Calculated properties

The removal of one surface atom as SiF2(g) on Si(111):H, one H on each top Si atom, after substituting F for 5.2 H per nm² (1.15 nm² cell) was studied in r²SCAN+rVV10 (remark: not checked against measurements; an upper bound), where its E_rem, lowest value among the sites found, any ligands sourced from the surface equals 5.35 eV.